Calculated properties

Formula & Space group & System & Theory & Remark & Phonon thermal conductivity at 200 K [W m-1 K-1] & Phonon thermal conductivity at 400 K [W m-1 K-1] & Phonon thermal conductivity at 600 K [W m-1 K-1] \\
\hline
α-Ga2O3 & R-3c & P on O's site, charge +5, P relaxed off the site, like an interstitial beside a vacancy, no free-carrier scattering, 1e20 defects/cm³, averaged over directions & HSE06 (partly with r2SCAN force constants) + T-matrix and Boltzmann transport & the same calculation in r2SCAN missed its lab check on dopants that give free carriers; the defect's scattering is probably a little low & 12.7 & 7.43 & 5.46 \\
cubic boron monophosphide & - & La dopant on a B site (La_B), q = +1, S = 1/2, La relaxed off-site, no electron-phonon scattering, defect density 1e20 cm⁻³ & PBEsol (partly with r2SCAN force constants) + T-matrix and Boltzmann transport & the same calculation in r2SCAN missed its lab check on dopants that give free carriers; leaves out scattering by the defect's spin or reorientation; rough, as its electronic state depends on the k-points; sensitive to a small gap between the defect's levels & 118 & 77.1 & 62.1 \\
ZB InAs & - & Br on As's site, charge +2, no free-carrier scattering, 1e20 defects/cm³ & PBEsol (partly with r2SCAN force constants) + T-matrix and Boltzmann transport & the same calculation in r2SCAN missed its lab check on dopants that give free carriers; the defect's scattering is probably a little low; the host's gap nearly or wholly closes in this functional & 16.7 & 9.13 & 6.14 \\
wurtzite AlN & P63mc & Ir on Al's site, charge -1, 3 unpaired electrons, no free-carrier scattering, 1e20 defects/cm³, averaged over directions & r2SCAN + T-matrix and Boltzmann transport & this method missed its lab check on dopants that give free carriers; the defect's scattering is probably a little low; leaves out scattering by the defect's spin or reorientation & 134 & 94.7 & 71.5 \\